Calculated properties

bare C54-TiSi2(001), surface Ti atom (bonded to 8 Si, and to Xe of the adsorbate; 0.1 Å below the adsorbate-free surface's top heavy atom) beside reacted XeF2 (split into Xe (on Ti) and 2 × F (on Ti)), coverage 0.64 per nm²; r2SCAN ΔSCF on r2SCAN+rVV10 geometries (remark: its lab check passed, but had no case like this; the thin slab distorts; the surface is metastable, as it has a lower form; other products may be lower); Ti 2p3/2 core-level shift with respect to the substrate line 0.34 eV; initial-state part of BE(Ti 2p3/2) − BE(substrate Ti 2p3/2) 0.66 eV; final-state (screening) contribution to the Ti 2p3/2 binding energy shift from the substrate line -0.32 eV
bare TiN(100), surface Ti atom (bonded to 5 N, and to O of the adsorbate; 0.1 Å below the adsorbate-free surface's top heavy atom) beside intact adsorbed acetic acid, coverage 0.86 per nm²; r2SCAN ΔSCF on r2SCAN+rVV10 geometries (remark: its lab check passed, but had no case like this); Ti 2p3/2 core-level shift with respect to the substrate line 0.19 eV; initial-state part of BE(Ti 2p3/2) − BE(substrate Ti 2p3/2) 0.31 eV; final-state (screening) contribution to the Ti 2p3/2 binding energy shift from the substrate line -0.12 eV
hydroxylated anatase TiO2(001) slab with 4.7 terminally bound OH per nm² of surface, surface Ti atom (bonded to 5 O, and to O of the adsorbate; 1.5 Å below the adsorbate-free surface's top heavy atom) beside the adsorbed product of the step O-TiCl3* + H2O → O-TiCl2(OH)* + HCl (earlier: TiCl4 binds at O-H and loses Cl as HCl), coverage 0.78 × 10¹⁴ cm⁻²; r2SCAN ΔSCF on r2SCAN+rVV10 geometries (remark: its lab check passed, but had no case like this; the real surface's full reconstruction is left out; the product may have lower forms; less sure for a transition metal in a compound); Ti 2p3/2 core-level shift with respect to the substrate line 0.07 eV; initial-state part of BE(Ti 2p3/2) − BE(substrate Ti 2p3/2) -0.02 eV; final-state (screening) contribution to the Ti 2p3/2 binding energy shift from the substrate line 0.09 eV